First-principles data

| crystal | symmetry | functional | mean bond length between the Cd site and its 12 nearest neighbours [Å] |
|---|---|---|---|
| In3CdBi | P21/m, No. 11 | GGA-PBEsol | 3.256 |
| Pd2Cd | C2/m | r²SCAN | 2.860 |
| Cd3Zn8 | C2/m, No. 12 | GGA-PBEsol | 2.896 |